| Crystal | System | Method | Remark | Result |
|---|---|---|---|---|
| fcc Rh Σ3(112)[11̄0] symmetrical tilt grain boundary with Pd solute | solute swapped for a Rh atom 0.5 Å from the plane of the boundary, one per 0.71 nm² of boundary area | r2SCAN meta-GGA | this method missed its lab check | segregation energy from a substitutional site in bulk Rh (negative if bound) -0.11 eV |
| Nb at the coincidence interface of Rh(111) with Ti-terminated TiN(111) | one solute atom per 1.00 nm², matched at 16:13 surface cells, rotated by 13.9°, TiN strained by -0.4% and -0.4% | r2SCAN meta-GGA | not checked against measurements; an idealized interface, with no sites tried inside the TiN | segregation energy from a substitutional site in bulk Rh (negative if bound) (most stable site) 0.19 eV |